According to DFT (r2SCAN), Tl2CrO4 [Pnma] has a Vzz(Cr) of 1.10 ×10²¹ V/m², an EFG asymmetry parameter η at the Cr site of 0.33, a magnitude of CQ(Cr) of 4.00 MHz and a frequency of the uppermost Cr NQR line of 2.04 MHz.
According to DFT (r2SCAN), Ca2Ni17 intermetallic [R-3m] has an electronic density of states at the Fermi level N(EF) of 0.94 per eV per atom.
At the DFT (r2SCAN) level, AgIn2Ga intermetallic [Amm2] shows a Ga 4s electron count per atom (filled states) of 1.2, a centroid of the occupied Ga 4s PDOS (EF = 0) of -6.22 eV, a Ga 4p electron count per atom (filled states) of 2.2 and a centroid of the occupied Ga 4p PDOS (EF = 0) of -3.55 eV.
At the DFT (r2SCAN) level, neodymium scandium oxide (Nd3ScO6) [R-3] shows an ab-plane hole mass of 4.1 m_e and a c-axis hole effective mass of 5.3 m_e.